SrPtAs (space group P6̄m2); r²SCAN; average DOS within approximately ±0.2 eV of the Fermi level: 0.458 states/eV per atom; average v_F: 6.348 10⁵ m/s; ħω_p (directional average): 4.867 eV; in-plane Drude plasma frequency: 5.777 eV; c-axis unscreened plasma energy: 2.078 eV; mean ρ_0 × λ over crystal directions: 15.22 10⁻¹⁶ Ω m²
CaRhNiPb₂ (space group I4̄m2); SOGGA; average DOS within approximately ±0.2 eV of the Fermi level: 0.571 states/eV per atom
Ti2AlN (space group R-3m); MS-B86bl; average DOS within approximately ±0.2 eV of the Fermi level: 0.443 states/eV per atom; average v_F: 3.512 10⁵ m/s
Ag₃BiS₄ (space group I4̄2m), on the lattice of Ag3BiSe4; PBEsol; average DOS within approximately ±0.2 eV of the Fermi level: 0.739 states/eV per atom
NiCuIn₄ (space group P4/mmm), at 6 GPa; PBEsol; average DOS within approximately ±0.2 eV of the Fermi level: 0.328 states/eV per atom
Ti₃Ni (space group P4/mmm); PBEsol; average DOS within approximately ±0.2 eV of the Fermi level: 1.078 states/eV per atom; average v_F: 2.477 10⁵ m/s
BaAg₂Si₂ (space group I4/mmm), -1% biaxial strain in the (110) plane; HSE06; average DOS within approximately ±0.2 eV of the Fermi level: 0.319 states/eV per atom; strain energy: 1.813 meV atom⁻¹; average of the two in-plane principal stresses (tension taken as positive): -1.347 GPa
SnSiC3 (space group R-3m); optB88-vdW; average DOS within approximately ±0.2 eV of the Fermi level: 0.117 states/eV per atom